{"compound": "K4Ni3F11", "space_group": "Cmmm", "method": "r2SCAN+U", "E_form [eV per atom]": -2.60}